Computed values

An O atom (bonded to 2 In, 1 Ga and 1 Zn; to 1 In, 1 Ga and 2 Zn without the defect; 2.81 Å from the defect) at interstitial H (charge -1; as H on metal; nearest metals Zn at 1.6 Å, Zn at 1.7 Å, In at 3.2 Å, In at 3.2 Å and Ga at 3.3 Å) in amorphous form of InGaZnO4 was studied in r2SCAN (remark: not checked against measurements; a learned potential made the glass; usually not the lowest form at this charge; without the cell's charged background, about 0.2 eV higher per unit of positive charge; with the core hole its sign may differ), where its initial-state O 1s core-level binding energy shift relative to the O average in the defect-free film equals -0.29 eV and its O 1s BE shift (initial state only, same atom, defective minus pristine) equals -0.04 eV.